Calculated properties

## Si3N4 on the polar faces of Al0.25Ga0.75N, N atom (bonded to 3 Si at 1.74 to 1.79 Å; 3.6 Å from the defect's centre; 3.6 Å into the amorphous Si3N4 from the interface at the metal face (0001) of Al0.25Ga0.75N) at an N vacancy (charge +1; 5.3 Å into the amorphous Si3N4 from the interface at the N face (000-1) of Al0.25Ga0.75N) in a stack
HSE06 ΔSCF results
remark: atoms' shifts narrowly missed their lab check; one small model of the interface; includes a wider rearrangement of the stack; includes this model's interface dipole
N 1s CLS vs. the mean BE in the defect-free Al0.25Ga0.75N interior: 0.02 eV

## cerium-doped Hf0.5Zr0.5O2, antipolar orthorhombic phase (Pbca), dopant concentration 12.5% of cation sites, clamped to the polar phase's (111) plane at +2% biaxial strain, in its own lowest orientation, one quasi-random Hf14Zr14Ce4O64 cell
LDA results
remark: not checked against measurements
shortest pseudocubic lattice parameter: 5.086 Å
intermediate pseudocubic lattice constant: 5.111 Å
longest edge of the pseudocubic cell: 5.264 Å

## amorphous Ga-Zn oxide (Ga:Zn = 5:1), Ga atom (bonded to 4 O; 3.10 Å from the defect) at interstitial H (charge +1; as a hydroxyl; nearest metals Ga at 2.3 Å, Ga at 2.8 Å, Ga at 2.9 Å, Zn at 2.9 Å and Ga at 3.1 Å)
r2SCAN results
remark: such values missed their lab check; a learned potential made the glass; the sign means little, as η is near 1
gallium-71 quadrupolar coupling C_Q: 15.9 MHz
quadrupole asymmetry parameter η: 0.99

## theta-Al2O3 [C2/m], interstitial Fe, in the lowest form on its migration path
r2SCAN results
remark: not checked against measurements
Ω_rel for q = +1 with EF at the valence-band maximum: 12.7 Å3
defect relaxation volume in charge state +1 at EF = E_CBM: 19.8 Å3

## tetragonal perovskite TiBaO3, Mn-for-Ti substitution (Mn_{Ti})
DD-RSH-CAM results
remark: the perfect host is probably unstable at 0 K; less sure for a partly filled d or f shell; this method missed its lab check
ε(1-/2-) − Ev: 1.94 eV
Ec − ε(1-/2-): 2.38 eV
ε(2-/3-) − Ev: 3.65 eV
Ec − ε(2-/3-): 0.66 eV

## vacant N site near the interface of SiO2 on both polar faces of GaN, 3.9 Å into the GaN from interface 1, the Ga face, (0001), of GaN against SiO2
HISS results
remark: one site in one model; shallow levels aren't counted
stable charge state at the VBM of GaN: 3 e
stable charge state at the CBM of GaN: -1 e

## the aqueous equilibrium [ReO3(OH)(H2O)] + C6H8O7 ⇌ [ReO2(C6H6O7)(OH)(H2O)] + H2O, ligand, in any protonation state: citrate
r2SCAN-D4/SMD//B3LYP-D4 with 12 explicit outer waters results
remark: not checked against measurements, and ωB97M-V/SMD's mean absolute error on binding constants is 2.5 log units; a species may have a lower form
log K value for the reaction at 25 °C: 1.8

## wurtzite-type Al0.67Sc0.33N(0001) capacitor with Ti-terminated TiN(111) electrodes at zero bias, 8 cation planes thick, ordered alloy with zigzag chains of the rarer cation, rock-salt TiN strained to fit the film, abrupt single-domain model, polarized from bottom to top, with one N vacancy in the outermost layer at the bottom interface, one per 55 Å², neutral cell
r2SCAN+rVV10 results
remark: not checked against measurements; the electrode is strained by up to 5.6%
vacancy creation energy referred to N2 at 0 K, with no correction: 3.50 eV
excess Bader electron count due to the defect, summed over the bottom electrode's own atoms: 0.15
Bader electron transfer from the defect to the top electrode atoms: -0.01

## Mo3Si (molybdenum silicide) [Pm-3n], Cr3Si-type structure, in tension along [111], other stresses relaxed
r2SCAN results
strain energy at 1% tensile strain: 1.4 meV atom⁻¹
strain energy at 2.5% tensile strain: 8.4 meV atom⁻¹
strain energy at 5% tensile strain: 32.2 meV atom⁻¹
strain energy at 7.5% tensile strain: 69.0 meV atom⁻¹
strain energy at 10% tensile strain: 116.5 meV atom⁻¹
strain energy at 12.5% tensile strain: 172.3 meV atom⁻¹

## rutile SnO2 [P42/mnm], N on O's site next to N on O's site, charge +2, C1 symmetry, local vibrational mode: the only one, mainly a stretch of N-N
HSE06 at r2SCAN's lattice results
remark: its lab check passed, but had no case like this
vibrational frequency in the harmonic approximation: 1397 1/cm

## otherwise H-covered AlN(0001), reaction NH3(g) + C2H5* → NH2* + C2H6(g) (exchange with a surface group; the molecule's H atom bonds to the surface group's C atom, and the rest of the molecule stays on the surface) at a surface Al atom, H on three top atoms in four, a neighbouring Al bears H, 1.00 nm² cell
transition-state theory on ωB97M-V//r2SCAN+rVV10 results
remark: not checked against measurements; a higher saddle may lie on the way; the barrier may be largely the molecule's release from another site
log10 of the surface reaction rate constant in s⁻¹, starting from the adsorbed state, at 1100 °C: 7.5
log10 of the surface reaction rate constant in s⁻¹, starting from the adsorbed state, at 1350 °C: 8.4
log10 of the surface reaction rate constant in s⁻¹, starting from the adsorbed state, at 1600 °C: 9.0

## amorphous 1:3:2 indium-gallium-zinc oxide, O atom (neighbours Ga at 1.86 Å (which has 4 O), Ga at 1.90 Å (4 O), Zn at 2.08 Å (5 O); 2.82 Å from the defect) at an O vacancy holding one H (charge +1; as H on metal; the missing O was bonded to 2 Ga and 1 Zn; nearest metals Ga at 1.8 Å, Zn at 2.0 Å, Ga at 2.8 Å, Zn at 3.3 Å and Ga at 3.5 Å)
r2SCAN results
remark: such values missed their lab check; a learned potential made the glass; includes a lasting rearrangement of the glass
¹⁷O NMR quadrupolar coupling parameter C_Q: 5.99 MHz
quadrupole asymmetry parameter η: 0.38